[r2SCAN] CdPb₂SSe₂ (space group I4mm, #107), +1.6% biaxial strain in the (001) plane, other dimensions held: energy relative to the unstrained structure = 4.736 meV atom⁻¹, average of the two in-plane principal stresses (tension taken as positive) = 1.853 GPa
[PET-OMat-S (machine-learned potential)] Bi₂Te₃ (space group Fdd2, #43), +2% biaxial strain in the (100) plane, other dimensions held (remark: doubtful: it relaxed to a cell whose proportions differ from the given one's by over 8%): energy relative to the unstrained structure = 2.734 meV atom⁻¹, average of the two in-plane principal stresses (tension taken as positive) = 0.527 GPa
[PET-MAD-S 1.6 (machine-learned potential)] BaBi2HfO6 (space group R3), +1.5% shear strain between [0001] and [1-100]: energy relative to the unstrained structure = 0.175 meV atom⁻¹, shear stress τ = 0.254 GPa
[PET-OMat-S (machine-learned potential)] La₂SiO₅ (space group C2/c, #15), +3% biaxial strain in the (001) plane, other dimensions held: energy relative to the unstrained structure = 18.94 meV atom⁻¹, average of the two in-plane principal stresses (tension taken as positive) = 5.826 GPa
[r2SCAN] Cu₄AgPt₃ (space group Pmm2, #25), -3% uniaxial strain along [010] (remark: doubtful): energy relative to the unstrained structure = 2.228 meV atom⁻¹
[PBEsol] sinoite (Si₂N₂O), +2.4% shear strain between [100] and [001]: energy relative to the unstrained structure = 1.214 meV atom⁻¹, shear stress τ = 1.339 GPa
[r2SCAN] Ni2AuZn (space group I4/mmm), -2.25% biaxial strain in the (001) plane, other dimensions held (remark: doubtful): energy relative to the unstrained structure = 16.33 meV atom⁻¹
[PET-OMAD-S (machine-learned potential)] Ag₃PS₄ (space group Pmn2₁, #31), +2.25% shear strain between [001] and [010]: energy relative to the unstrained structure = 0.433 meV atom⁻¹, shear stress τ = 0.278 GPa
[r2SCAN] Al₂In₄NAs₅ (space group P3m1, #156), -3% biaxial strain in the (0001) plane, other dimensions held: energy relative to the unstrained structure = 23.58 meV atom⁻¹, average of the two in-plane principal stresses (tension taken as positive) = -5.458 GPa
[r²SCAN+D3(BJ)] SnGe₂SSe₅ (space group Cm, #8), +0.8% biaxial strain in the (001) plane: energy relative to the unstrained structure = 1.420 meV atom⁻¹, average of the two in-plane principal stresses (tension taken as positive) = 1.242 GPa
[PBEsol] In2Ga2P3As (space group Pm), +1.5% biaxial strain in the (001) plane, other dimensions held: energy relative to the unstrained structure = 4.973 meV atom⁻¹, average of the two in-plane principal stresses (tension taken as positive) = 2.296 GPa
[HSE12] Ni₇FeB₄ (space group Cmm2, #35), +3% shear strain between [001] and [010] (remark: doubtful): energy relative to the unstrained structure = 2.668 meV atom⁻¹, shear stress τ = 3.216 GPa
[r2SCAN] wollastonite-type CaGeO₃, +1.6% biaxial strain in the (001) plane: energy relative to the unstrained structure = 3.529 meV atom⁻¹, average of the two in-plane principal stresses (tension taken as positive) = 2.656 GPa
[LDA] Hg₅SeTe₄ (space group I-4m2, #119), +1.8% shear strain between [001] and [110]: energy relative to the unstrained structure = 0.674 meV atom⁻¹, shear stress τ = 0.372 GPa
[MACE-MPA-0 (machine-learned potential)] Cu4Al (space group R-3m), +1.8% shear strain between [0001] and [11-20]: energy relative to the unstrained structure = 0.565 meV atom⁻¹, shear stress τ = 0.796 GPa
[PET-MAD-S 1.6 (machine-learned potential)] Zr7C3N4 (space group R-3m), -0.5% uniaxial strain along [11-20]: energy relative to the unstrained structure = 0.388 meV atom⁻¹, uniaxial stress σ (positive in tension) = -1.858 GPa
[PBEsol] Zr₅RuN₅ (space group C2/m, #12), +3% uniaxial strain along [100], other dimensions held (remark: doubtful): energy relative to the unstrained structure = 11.41 meV atom⁻¹
[PET-OMat-S (machine-learned potential)] Mg₃TeSe₂ (space group Immm, #71), -1% biaxial strain in the (010) plane: energy relative to the unstrained structure = 1.828 meV atom⁻¹, average of the two in-plane principal stresses (tension taken as positive) = -1.288 GPa
[r2SCAN] GaCu₄Y₅ (space group P4/mmm, #123), +2.4% uniaxial strain along [001], other dimensions held (remark: doubtful): energy relative to the unstrained structure = 4.674 meV atom⁻¹
[r2SCAN] UBa₂P₂O₁₀ (space group C2/m, #12), +1.5% biaxial strain in the (100) plane: energy relative to the unstrained structure = 1.853 meV atom⁻¹, average of the two in-plane principal stresses (tension taken as positive) = 1.243 GPa
[r2SCAN] pretulite (ScPO₄), +1.6% uniaxial strain along [100]: energy relative to the unstrained structure = 1.847 meV atom⁻¹, uniaxial stress σ (positive in tension) = 3.932 GPa
[r2SCAN] Bi₂O₃ (space group P31c, #159), -3.6% biaxial strain in the (0001) plane: energy relative to the unstrained structure = 19.77 meV atom⁻¹, average of the two in-plane principal stresses (tension taken as positive) = -5.776 GPa
[r2SCAN] Mo₃W₄ (space group I4/mmm, #139), -1% uniaxial strain along [110]: energy relative to the unstrained structure = 1.876 meV atom⁻¹, uniaxial stress σ (positive in tension) = -3.720 GPa
[PET-MAD-S 1.6 (machine-learned potential)] WO₃ (space group P4/nmm, #129), +1.5% shear strain between [001] and [100]: energy relative to the unstrained structure = 0.552 meV atom⁻¹, shear stress τ = 0.827 GPa
[GFN1-xTB (tight binding)] Ni₇PdSi₈ (space group Cm, #8), +2% biaxial strain in the (010) plane (remark: doubtful: it relaxed to a cell whose proportions differ from the given one's by over 8%): energy relative to the unstrained structure = 3.759 meV atom⁻¹, average of the two in-plane principal stresses (tension taken as positive) = 2.021 GPa
[rSCAN] C₃Si (space group Pmma, #51), +3% biaxial strain in the (001) plane: energy relative to the unstrained structure = 25.05 meV atom⁻¹, average of the two in-plane principal stresses (tension taken as positive) = 17.11 GPa
[r2SCAN] InAl7N2P6 (space group Pmm2), +2.4% uniaxial strain along [010], other dimensions held: energy relative to the unstrained structure = 6.265 meV atom⁻¹, uniaxial stress σ (positive in tension) = 4.606 GPa
[SevenNet-0 (machine-learned potential)] tetragonal WBaO₄, +2% biaxial strain in the (100) plane: energy relative to the unstrained structure = 2.916 meV atom⁻¹, average of the two in-plane principal stresses (tension taken as positive) = 1.336 GPa
[r2SCAN] CaSb (space group P6₃/mmc, #194), +3% biaxial strain in the (0001) plane (remark: doubtful: the k-mesh, or the interpolation on it, may be too coarse): energy relative to the unstrained structure = 14.69 meV atom⁻¹, average of the two in-plane principal stresses (tension taken as positive) = 2.036 GPa
[PET-MAD-S 1.6+D3(BJ) (machine-learned potential)] La6UO12 (space group R-3), +1% biaxial strain in the (0001) plane: energy relative to the unstrained structure = 2.230 meV atom⁻¹, average of the two in-plane principal stresses (tension taken as positive) = 2.145 GPa
[PET-OMat-S (machine-learned potential)] Bi2WO6 (space group Aea2), -1.5% biaxial strain in the (001) plane: energy relative to the unstrained structure = 3.983 meV atom⁻¹, average of the two in-plane principal stresses (tension taken as positive) = -2.962 GPa
[PET-OMAD-S (machine-learned potential)] Al₂IrCoBe₈ (space group P-4m2, #115), -0.5% uniaxial strain along [100]: energy relative to the unstrained structure = 0.206 meV atom⁻¹, uniaxial stress σ (positive in tension) = -1.535 GPa